DFT results

Within DFT-r2SCAN, Sc₃Au₂Sn₃ (#189) is found to have a plasma frequency of 3.94 eV, a rms Fermi velocity of 4.71 ×10⁵ m/s, a resistivity times mean free path of 16.5 ×10⁻¹⁶ Ω m², a lowest plasma frequency of 3.43 eV, a highest plasma frequency of 4.78 eV and a resistivity times mean free path along best axis of 12.0 ×10⁻¹⁶ Ω m².